Mg₆Pt₂Ag (space group P3̄m1, #164) by SCAN+rVV10 → formation enthalpy -0.61 eV/atom
Sc3O (space group R-3c) by SevenNet-l3i5 (machine-learned potential) → formation enthalpy -1.62 eV/atom
RuCu₂Al₄ (space group Cmmm, #65) by DFT-LDA → formation enthalpy -0.41 eV/atom
LaNiNb₂O₇Cl (space group P4/mmm, #123) by r2SCAN meta-GGA → formation enthalpy -2.77 eV/atom
Cu₃Ga (space group Fm3̄m, #225) by mBEEF → formation enthalpy -0.13 eV/atom
SnGeSb (space group P3̄m1, #164) by rev-vdW-DF2 (remark: doubtful: it includes the strain energy of another functional's geometry) → formation enthalpy 0.16 eV/atom
TaRhAl₅ (space group P4/mmm, #123) by HSE06 hybrid DFT → formation enthalpy -0.54 eV/atom
Sn₂TiGe₃Se₁₂ (space group P1, #1) by r2SCAN meta-GGA → formation enthalpy -0.42 eV/atom
Y2AuZn (space group Fm-3m) by RPA@r2SCAN (remark: doubtful: it includes the strain energy of another functional's geometry) → formation enthalpy -0.59 eV/atom
A15 Cr₃Ru by r2SCAN meta-GGA → formation enthalpy 0.31 eV/atom
CrCd₃Te₄ (space group P4̄3m, #215) by DFT (PBEsol) → formation enthalpy -0.11 eV/atom
ScPt₂Ge (space group Cmcm, #63) by HSE06 hybrid DFT → formation enthalpy -1.17 eV/atom
In3AlP2As2 (space group Cmm2) by HSE06 hybrid DFT → formation enthalpy -0.42 eV/atom
CrFePt₂ (space group C2/m, #12) by r2SCAN meta-GGA (remark: doubtful: it includes the strain energy of another functional's geometry) → formation enthalpy -0.11 eV/atom
AgAu₄SbSn₂ (space group Pmm2, #25) by PET-MAD-S 1.6 (machine-learned potential) (remark: doubtful: it relaxed to a cell whose proportions differ from the given one's by over 8%) → formation enthalpy 0.08 eV/atom
ordered YSi₀.₅Ge₀.₅ (space group Amm2, #38) by HSE06 hybrid DFT (remark: doubtful: it includes the strain energy of another functional's geometry) → formation enthalpy -0.96 eV/atom
LaAuGa₂Al₄ (space group P4/mmm, #123) by HSE06 hybrid DFT (remark: doubtful: it includes the strain energy of another functional's geometry) → formation enthalpy -0.54 eV/atom
CaMnF₆ (space group R3̄, #148) by DFT (PBEsol) → formation enthalpy -2.94 eV/atom
CrNi5P (space group P4/mmm) by MACE-MPA-0 (machine-learned potential) → formation enthalpy -0.19 eV/atom
CrMoPt₆ (space group P6̄m2, #187) by DFT-LDA (remark: doubtful: it includes the strain energy of another functional's geometry) → formation enthalpy -0.18 eV/atom
YbGa₂P₂ (space group P3̄m1, #164) by mBEEF → formation enthalpy -0.54 eV/atom
WMoCo (space group Imm2) by HSE06 hybrid DFT → formation enthalpy 0.64 eV/atom
ZnPbH₆ (space group R3̄m, #166) by PET-OMat-S (machine-learned potential) → formation enthalpy 0.56 eV/atom
ZnSbP (space group R3m, #160) by DFT-LDA (remark: doubtful: it includes the strain energy of another functional's geometry) → formation enthalpy 0.15 eV/atom